Task: estimate the DFT (r2SCAN) result for Th2Fe8Co9 (space group R-3m).
Answer: ρ 9.34 g cm⁻³, signed distance to the hull of all other phases (positive above) 135 meV atom⁻¹, cohesive energy E_c 4.90 eV/atom and total DOS at the Fermi energy 0.94 per eV per atom

Q: What does DFT (r2SCAN) give for Cd₄Au₃ (space group I4̄3d)?
A: The ρ is 12.06 g cm⁻³, the signed distance to the hull of all other phases (positive above) is 39 meV atom⁻¹, the cohesive energy E_c is 2.25 eV/atom and the total DOS at the Fermi energy is 0.25 per eV per atom.

Task: estimate the hybrid DFT (HSE06) result for Pt₂PdCl₆ (space group P1̄).
Answer: calculated band gap 1.77 eV

Q: What does DFT (r2SCAN) give for Pd₅CsAs₃ (space group Cmcm)?
A: The formation energy is -0.46 eV/atom.

Q: What does HSEsol give for LiBaP (space group P-6m2)?
A: The calculated E_g (direct) is 1.25 eV, the ρ is 3.96 g cm⁻³ and the signed distance to the hull of all other phases (positive above) is 38 meV atom⁻¹.

Task: estimate the r2SCAN+U result for TcCoLa₂O₆ (space group P2₁/c).
Answer: ρ 6.97 g cm⁻³ and signed distance to the hull of all other phases (positive above) 23 meV atom⁻¹

Task: estimate the DFT (r2SCAN) result for V₂NiSe₄ (space group C2/m).
Answer: ρ 6.02 g cm⁻³, signed distance to the hull of all other phases (positive above) 15 meV atom⁻¹ and total DOS at the Fermi energy 0.08 per eV per atom

Q: What does DD-r2SCANH with spin-orbit coupling give for AuSrF (space group P4/nmm)?
A: The calculated band gap is 1.30 eV.